Relaxed structures from a DFT study of Ga at the Σ3 (111)[1-10] symmetric tilt grain boundary in bcc Mo

They can include metastable forms and reference structures, such as a clean host or a free molecule. Learned potentials proposed many of the starting structures, and made any amorphous part.

A slab (1 Ga and 120 Mo atoms), relaxed in r2SCAN with the first 20 atoms held:
121
Lattice="8.9117 0 0 4.4559 7.7178 0 0 0 39.11" pbc="T T F"
Mo 5.629 3.098 18.113
Mo 10.085 3.098 18.113
Mo 7.857 6.957 18.113
Mo 12.313 6.957 18.113
Mo 1.177 0.522 18.783
Mo 5.633 0.522 18.783
Mo 3.405 4.381 18.783
Mo 7.861 4.381 18.783
Mo 3.335 1.945 20.019
Mo 7.791 1.945 20.019
Mo 5.563 5.804 20.019
Mo 10.019 5.804 20.019
Mo 1.04 0.786 21.205
Mo 5.496 0.786 21.205
Mo 3.268 4.644 21.205
Mo 7.724 4.644 21.205
Mo 5.498 3.351 21.928
Mo 9.954 3.351 21.928
Mo 7.726 7.21 21.928
Mo 12.182 7.21 21.928
Mo 3.407 1.812 6.5
Mo 7.863 1.812 6.501
Mo 5.635 5.671 6.501
Mo 10.091 5.671 6.5
Mo 5.635 3.103 7.221
Mo 10.091 3.103 7.221
Mo 7.863 6.961 7.221
Mo 12.319 6.961 7.221
Mo 1.179 0.528 7.931
Mo 5.635 0.528 7.931
Mo 3.407 4.387 7.931
Mo 7.863 4.387 7.931
Mo 3.407 1.815 8.952
Mo 7.863 1.815 8.952
Mo 5.635 5.674 8.952
Mo 10.091 5.674 8.952
Mo 5.635 3.1 9.84
Mo 10.091 3.1 9.84
Mo 7.863 6.959 9.84
Mo 12.319 6.959 9.84
Mo 1.179 0.528 10.787
Mo 5.635 0.528 10.787
Mo 3.407 4.387 10.787
Mo 7.863 4.387 10.787
Mo 3.407 1.814 11.689
Mo 7.863 1.814 11.689
Mo 5.635 5.673 11.689
Mo 10.091 5.673 11.689
Mo 5.635 3.097 12.614
Mo 10.091 3.097 12.614
Mo 7.863 6.956 12.614
Mo 12.319 6.956 12.614
Mo 1.179 0.523 13.509
Mo 5.635 0.523 13.509
Mo 3.407 4.382 13.509
Mo 7.863 4.382 13.509
Mo 3.408 1.807 14.42
Mo 7.863 1.806 14.42
Mo 5.635 5.666 14.42
Mo 10.092 5.666 14.42
Mo 5.636 3.094 15.319
Mo 10.092 3.094 15.319
Mo 7.864 6.953 15.319
Mo 12.32 6.953 15.319
Mo 1.176 0.528 16.22
Mo 5.632 0.528 16.22
Mo 3.404 4.386 16.22
Mo 7.86 4.386 16.22
Mo 3.407 1.804 17.152
Mo 7.863 1.804 17.153
Mo 5.636 5.662 17.153
Mo 10.091 5.662 17.152
Mo 3.266 2.073 22.868
Mo 7.722 2.074 22.867
Mo 5.494 5.933 22.867
Mo 9.95 5.933 22.867
Mo 1.04 0.781 23.794
Mo 5.5 0.781 23.794
Mo 3.27 4.644 23.795
Mo 7.725 4.642 23.796
Mo 5.494 3.36 24.687
Mo 9.95 3.36 24.687
Mo 7.722 7.218 24.687
Mo 12.178 7.22 24.691
Mo 3.266 2.072 25.576
Mo 7.722 2.074 25.584
Mo 5.495 5.93 25.584
Mo 9.949 5.93 25.584
Mo 1.038 0.785 26.505
Mo 5.496 0.785 26.505
Mo 3.267 4.647 26.504
Mo 7.723 4.644 26.497
Mo 5.495 3.359 27.413
Mo 9.951 3.359 27.412
Mo 7.723 7.218 27.413
Mo 12.179 7.218 27.409
Mo 3.267 2.074 28.316
Mo 7.723 2.072 28.335
Mo 5.492 5.935 28.335
Mo 9.953 5.935 28.335
Mo 1.021 0.776 29.245
Mo 5.512 0.776 29.245
Mo 3.267 4.665 29.244
Mo 7.723 4.645 29.257
Mo 5.496 3.36 30.157
Mo 9.949 3.36 30.157
Mo 7.723 7.215 30.158
Mo 12.179 7.218 30.199
Mo 3.267 2.071 30.957
Mo 7.723 2.06 31.153
Mo 5.484 5.935 31.154
Mo 9.962 5.935 31.154
Mo 1.064 0.801 31.933
Mo 5.47 0.8 31.933
Mo 3.267 4.618 31.934
Mo 7.723 4.646 31.874
Mo 5.514 3.367 32.646
Mo 9.932 3.367 32.646
Mo 7.723 7.191 32.646
Mo 12.179 7.217 32.665
Ga 3.267 2.073 33.567

A slab (1 Ga and 119 Mo atoms), relaxed in r2SCAN with the first 20 atoms held:
120
Lattice="8.9117 0 0 4.4559 7.7178 0 0 0 39.11" pbc="T T F"
Mo 5.629 3.098 18.113
Mo 10.085 3.098 18.113
Mo 7.857 6.957 18.113
Mo 12.313 6.957 18.113
Mo 1.177 0.522 18.783
Mo 5.633 0.522 18.783
Mo 3.405 4.381 18.783
Mo 7.861 4.381 18.783
Mo 3.335 1.945 20.019
Mo 7.791 1.945 20.019
Mo 5.563 5.804 20.019
Mo 10.019 5.804 20.019
Mo 1.04 0.786 21.205
Mo 5.496 0.786 21.205
Mo 3.268 4.644 21.205
Mo 7.724 4.644 21.205
Mo 5.498 3.351 21.928
Mo 9.954 3.351 21.928
Mo 7.726 7.21 21.928
Mo 12.182 7.21 21.928
Ga 3.405 1.8 6.43
Mo 7.86 1.785 6.486
Mo 5.619 5.662 6.487
Mo 10.101 5.662 6.487
Mo 5.666 3.103 7.241
Mo 10.054 3.103 7.241
Mo 7.86 6.904 7.238
Mo 12.316 6.947 7.215
Mo 3.405 4.334 7.949
Mo 1.208 0.529 7.951
Mo 5.601 0.529 7.951
Mo 7.86 4.373 8.016
Mo 7.861 1.781 8.94
Mo 5.615 5.667 8.94
Mo 10.106 5.668 8.94
Mo 3.405 1.8 9.055
Mo 5.644 3.091 9.848
Mo 10.078 3.091 9.848
Mo 7.861 6.933 9.845
Mo 12.316 6.945 9.823
Mo 1.17 0.509 10.787
Mo 5.64 0.509 10.787
Mo 3.405 4.381 10.786
Mo 7.861 4.374 10.775
Mo 3.405 1.8 11.676
Mo 7.861 1.798 11.692
Mo 5.63 5.661 11.692
Mo 10.091 5.661 11.692
Mo 5.634 3.086 12.611
Mo 10.089 3.086 12.611
Mo 7.861 6.945 12.61
Mo 12.317 6.944 12.608
Mo 1.185 0.518 13.507
Mo 5.626 0.518 13.508
Mo 3.406 4.363 13.508
Mo 7.861 4.372 13.51
Mo 3.406 1.798 14.432
Mo 7.862 1.796 14.421
Mo 5.633 5.658 14.421
Mo 10.092 5.659 14.421
Mo 5.637 3.087 15.323
Mo 10.088 3.088 15.323
Mo 7.862 6.943 15.321
Mo 12.319 6.945 15.316
Mo 1.172 0.52 16.223
Mo 5.635 0.52 16.223
Mo 3.403 4.385 16.222
Mo 7.86 4.381 16.221
Mo 3.407 1.8 17.145
Mo 7.863 1.8 17.153
Mo 5.634 5.66 17.153
Mo 10.091 5.66 17.153
Mo 3.266 2.073 22.869
Mo 7.722 2.073 22.867
Mo 5.494 5.931 22.867
Mo 9.95 5.931 22.867
Mo 1.042 0.781 23.799
Mo 5.497 0.781 23.799
Mo 3.27 4.64 23.799
Mo 7.725 4.64 23.8
Mo 5.494 3.358 24.685
Mo 9.95 3.358 24.685
Mo 7.722 7.217 24.685
Mo 12.178 7.217 24.684
Mo 3.266 2.07 25.587
Mo 7.722 2.069 25.587
Mo 5.494 5.929 25.587
Mo 9.95 5.929 25.587
Mo 1.039 0.782 26.495
Mo 5.495 0.782 26.495
Mo 3.267 4.641 26.495
Mo 7.723 4.641 26.494
Mo 5.495 3.356 27.412
Mo 9.951 3.356 27.412
Mo 7.723 7.215 27.411
Mo 12.179 7.215 27.412
Mo 3.267 2.07 28.326
Mo 7.722 2.07 28.326
Mo 5.495 5.929 28.326
Mo 9.95 5.929 28.326
Mo 1.039 0.781 29.26
Mo 5.495 0.781 29.26
Mo 3.267 4.64 29.26
Mo 7.723 4.639 29.26
Mo 5.495 3.354 30.154
Mo 9.951 3.353 30.154
Mo 7.723 7.213 30.154
Mo 12.178 7.212 30.154
Mo 3.267 2.064 31.158
Mo 7.723 2.064 31.158
Mo 5.495 5.923 31.158
Mo 9.951 5.923 31.158
Mo 1.039 0.78 31.883
Mo 5.495 0.78 31.883
Mo 3.267 4.639 31.883
Mo 7.723 4.639 31.883
Mo 5.495 3.347 32.607
Mo 9.951 3.347 32.607
Mo 7.723 7.206 32.607
Mo 12.179 7.206 32.607

A slab (1 Ga and 119 Mo atoms), relaxed in r2SCAN with the first 20 atoms held:
120
Lattice="8.9117 0 0 4.4559 7.7178 0 0 0 39.11" pbc="T T F"
Mo 5.629 3.098 18.113
Mo 10.085 3.098 18.113
Mo 7.857 6.957 18.113
Mo 12.313 6.957 18.113
Mo 1.177 0.522 18.783
Mo 5.633 0.522 18.783
Mo 3.405 4.381 18.783
Mo 7.861 4.381 18.783
Mo 3.335 1.945 20.019
Mo 7.791 1.945 20.019
Mo 5.563 5.804 20.019
Mo 10.019 5.804 20.019
Mo 1.04 0.786 21.205
Mo 5.496 0.786 21.205
Mo 3.268 4.644 21.205
Mo 7.724 4.644 21.205
Mo 5.498 3.351 21.928
Mo 9.954 3.351 21.928
Mo 7.726 7.21 21.928
Mo 12.182 7.21 21.928
Mo 3.336 1.767 6.522
Mo 7.928 1.767 6.523
Mo 5.633 5.74 6.525
Mo 10.089 5.664 6.501
Ga 5.632 3.091 7.09
Mo 10.089 3.095 7.225
Mo 7.863 6.952 7.225
Mo 12.315 6.951 7.225
Mo 1.177 0.522 7.91
Mo 3.384 4.391 7.948
Mo 7.882 4.391 7.947
Mo 5.634 0.495 7.952
Mo 3.451 1.834 8.956
Mo 7.816 1.833 8.957
Mo 5.633 5.617 8.957
Mo 10.089 5.667 8.957
Mo 5.634 3.095 9.941
Mo 10.089 3.09 9.851
Mo 7.857 6.955 9.852
Mo 12.321 6.955 9.852
Mo 1.178 0.523 10.762
Mo 5.633 0.517 10.791
Mo 3.4 4.384 10.791
Mo 7.867 4.385 10.791
Mo 3.395 1.803 11.707
Mo 7.872 1.803 11.707
Mo 5.633 5.681 11.708
Mo 10.089 5.668 11.686
Mo 5.634 3.093 12.599
Mo 10.09 3.087 12.616
Mo 7.856 6.955 12.615
Mo 12.324 6.955 12.615
Mo 1.178 0.52 13.52
Mo 5.634 0.52 13.517
Mo 3.405 4.379 13.517
Mo 7.863 4.379 13.517
Mo 3.412 1.807 14.418
Mo 7.857 1.807 14.419
Mo 5.634 5.657 14.419
Mo 10.09 5.664 14.419
Mo 5.635 3.092 15.34
Mo 10.091 3.09 15.328
Mo 7.862 6.951 15.328
Mo 12.319 6.951 15.327
Mo 1.176 0.526 16.218
Mo 5.632 0.523 16.222
Mo 3.401 4.386 16.222
Mo 7.862 4.386 16.222
Mo 3.406 1.801 17.163
Mo 7.864 1.801 17.163
Mo 5.635 5.663 17.163
Mo 10.091 5.661 17.159
Mo 3.266 2.073 22.865
Mo 7.722 2.073 22.865
Mo 5.494 5.933 22.865
Mo 9.95 5.932 22.865
Mo 1.042 0.782 23.8
Mo 5.498 0.782 23.8
Mo 3.27 4.641 23.8
Mo 7.725 4.641 23.8
Mo 5.493 3.359 24.684
Mo 9.949 3.359 24.684
Mo 7.721 7.218 24.684
Mo 12.177 7.218 24.684
Mo 3.266 2.071 25.588
Mo 7.722 2.071 25.588
Mo 5.494 5.93 25.588
Mo 9.95 5.93 25.587
Mo 1.039 0.783 26.494
Mo 5.495 0.784 26.494
Mo 3.267 4.642 26.494
Mo 7.722 4.642 26.494
Mo 5.495 3.358 27.411
Mo 9.951 3.358 27.411
Mo 7.723 7.217 27.411
Mo 12.178 7.217 27.411
Mo 3.266 2.072 28.324
Mo 7.722 2.072 28.324
Mo 5.494 5.931 28.324
Mo 9.95 5.931 28.324
Mo 1.039 0.783 29.26
Mo 5.494 0.783 29.26
Mo 3.267 4.642 29.259
Mo 7.722 4.642 29.259
Mo 5.494 3.356 30.152
Mo 9.95 3.356 30.152
Mo 7.722 7.215 30.152
Mo 12.178 7.215 30.152
Mo 3.267 2.067 31.159
Mo 7.723 2.067 31.159
Mo 5.495 5.926 31.159
Mo 9.951 5.926 31.159
Mo 1.039 0.783 31.882
Mo 5.495 0.783 31.882
Mo 3.267 4.641 31.882
Mo 7.722 4.641 31.882
Mo 5.495 3.35 32.606
Mo 9.95 3.35 32.606
Mo 7.723 7.209 32.606
Mo 12.178 7.209 32.606
